| crystal | space group | case | method | remark | result |
|---|---|---|---|---|---|
| zincite (ZnO) | - | Mo replacing Zn, charge +2, spin 1, about C3v symmetry, nucleus: Mo with 5 O at 1.91 to 2.19 Å, part of the defect and with the most spin | r²SCAN on HSE06 geometries | not checked against measurements | quadrupole coupling eQVzz/h of ⁹⁵Mo 6.16 MHz |
| 4H-SiC | P6$_{3}$mc | Mo replacing Si, 4H polytype, charge 0, spin 1, on the quasi-cubic site of Si, about C3v symmetry, nucleus: Mo with 4 C at 2.02 to 2.07 Å, part of the defect and with the most spin | HSE06 | not checked against measurements | quadrupole coupling eQVzz/h of ⁹⁵Mo -0.82 MHz; field-gradient asymmetry η 0.00 |